Computed values

| crystal | space group | system | experiment | functional | remark | calculated E<sub>g</sub> [eV] |
|---|---|---|---|---|---|---|
| tetragonal Sb | I4/mmm, no. 139 | - | Sb (amorphous): band gap 0.1 eV | vdW-DF3-opt2 | - | 0.00 |
| orthorhombic Y-Ru-Zn compound Y<sub>2</sub>Ru<sub>2</sub>Zn | Immm, no. 71 | sheared by +2.4% between the [010] and [100] axes | - | PBEsol | - | 0.00 |
| trigonal gold tin indium antimonide (Au<sub>2</sub>SnInSb) | P3m1, no. 156 | - | - | HSE06 | doubtful: it relaxed to a cell whose proportions differ from the given one's by over 8% | 0.00 |
| tetragonal Ca<sub>3</sub>AlO<sub>4</sub>F | I4/mcm, no. 140 | - | - | DD-r2SCANH | - | 8.20 |